First-principles data

Q: What does DFT-r2SCAN give for the vacancy–C complex (VAl–CN) in 2H-AlN (spin magnetic moments of 0 and 1 μB in charge states +2 and +1, respectively) (remark: it has rearranged away from the named sites; the same atoms are lower as another defect; one charge is never the lowest (negative U); an unsure charge correction)?
A: The mass-weighted displacement ΔQ between charge states +2 and +1 is 1.39 amu^½ Å and the maximum atomic displacement between charge states +2 and +1 is 0.25 Å.

Task: estimate the harmonic transition-state theory on RPBE//rev-vdW-DF2 result for the reaction RuH* + H* → Ru* + H2* on Al/Ru-terminated RuAl(110) (remark: the path's real top is probably higher; only an estimate, as no saddle converged).
Answer: log10 of the forward rate constant in site⁻¹ s⁻¹ at 200 °C and unit coverages 3.3, log10 of the forward rate constant in site⁻¹ s⁻¹ at 300 °C and unit coverages 5.0, log10 of the forward rate constant in site⁻¹ s⁻¹ at 400 °C and unit coverages 6.2 and log10 of the backward rate constant in site⁻¹ s⁻¹ at 300 °C and unit coverages 6.5

Task: estimate the r²SCAN with semicore states result for an O atom (bonded to 4 Ga at 1.87 to 2.20 Å) in amorphous Ga-Zn oxide (Ga:Zn = 5:1) (defect-free, quenched sample 4) (remark: such values missed their lab check; a learned potential made the glass; the sign means little, as η is near 1).
Answer: nuclear quadrupole coupling constant C_Q of ¹⁷O -3.06 MHz

Q: What does DFT-r2SCAN give for fluorine atom occupying an interstitial hole at the (10-12) twin grain boundary in WC-type TaN (1 solute atom per 0.69 nm²) (remark: not checked against measurements)?
A: The Rice-Wang change in work of separation per solute atom, solute left in its as-cleaved position (negative if embrittling) is -2.25 eV, the segregation-induced change in ideal work of fracture per unit area, solute staying at its as-cleaved site is -0.52 J m⁻² and the free-surface segregation energy from an interstitial site in bulk TaN (negative if bound), solute left where the cleavage finds it is -5.64 eV.

Task: estimate the PBEsol on rescaled r²SCAN geometries result for the Al-N pair (Al on Rh's site and interstitial N) in Rh (#225) (108-site cell, d_pair = 2.08 Å, 4 host neighbors in common, CN(N–Rh) = 5) (remark: not checked against measurements).
Answer: E_bind (> 0 attractive, < 0 repulsive) -0.106 eV

Task: estimate the ωB97M-V//ωB97X-D3(BJ) result for gaseous As(NEt2)2 (name: bis(diethylamido)arsenic) (remark: not checked against measurements).
Answer: adiabatic ionisation potential (AIP) 5.67 eV

Task: estimate the dielectric-dependent range-separated hybrid r²SCAN result for the Ni_Pt–V_Se complex in free-standing monolayer 1T-PtSe2.
Answer: stable charge state at midgap Fermi level 0.00 e, upper limit of the stable charge-state range 1 e and minimum stable charge state -1 e

Q: What does harmonic transition-state theory on rev-vdW-DF2 give for the reaction Co(acac)2* + H* → Co(acac)* + Hacac* on Co/Si-terminated CoSi2(110) (Hacac: acetylacetone (enol), acac: acetylacetonate) (remark: this method missed its lab check on barriers; a lower path, on which other bonds change too, may exist; only an estimate, as no saddle converged)?
A: The log10 of the forward rate constant in site⁻¹ s⁻¹ at 200 °C and unit coverages is -9.1, the log10 of the forward rate constant in site⁻¹ s⁻¹ at 300 °C and unit coverages is -5.1, the log10 of the forward rate constant in site⁻¹ s⁻¹ at 400 °C and unit coverages is -2.4 and the log10 of the backward rate constant in site⁻¹ s⁻¹ at 300 °C and unit coverages is -14.1.

Q: What does LAK on r²SCAN geometries give for an In atom (bonded to 5 O; to 6 O without the defect; 3.50 Å from the defect) at interstitial H (charge -1; as a hydroxyl; nearest metals In at 2.7 Å, Zn at 2.7 Å, Ga at 2.8 Å, Zn at 2.8 Å and Zn at 3.3 Å) in amorphous mixed oxide of indium, gallium and zinc in the atomic proportions 5:1:6 (remark: such values missed their lab check, which had only other elements; a learned potential made the glass; it may ionize in a larger cell; metals trap two of the electrons, and in HSE06 such forms are almost never as stable as charge +1)?
A: The ¹¹⁵In C_Q is -289 MHz.

Task: estimate the DFT-r2SCAN result for wurtzite GaN with 8.33% Sr and 8.33% Si on the cation sublattice (stress-free, single Ga40Sr4Si4N48 special quasirandom structure, lowest-barrier path found without constraints for polarization reversal in 48 formula units) (remark: not checked against measurements).
Answer: polarisation switching barrier 87.2 meV per formula unit

Q: What does DFT-r2SCAN give for the N–N complex (N_i–N_i) in wurtzite GaN (#186) (charge +1, C1 symmetry, local vibrational mode: the 2nd highest of 7, shared by the defect's N and N)?
A: The harmonic wavenumber shift Δν for double ¹⁵N-for-¹⁴N substitution of the defect's two nitrogen atoms is -32.3 1/cm and the Δω_harm (¹⁴N → ¹⁵N, one N at 1.40 Å from the defect N) is -7.0 1/cm.

Task: estimate the DD-PBE0 on HSE06 geometries result for the Na–B complex (Na_i–B_Si) in alpha-quartz O2Si (#154) (charge -1, spin 1/2, about C1 symmetry, nucleus: O with 2 Si at 1.62 to 1.63 Å, 3.26 Å from the atom with the most spin) (remark: this charge is never the stable one).
Answer: ¹⁷O isotropic hyperfine coupling constant -18.1 MHz, anisotropic part b of the ¹⁷O hyperfine interaction (A∥ = a_iso + 2b) -2.76 MHz, ¹⁷O nuclear quadrupole coupling e²Qq/h -5.70 MHz and spin density integrated over the atom's Voronoi cell 0.036 electrons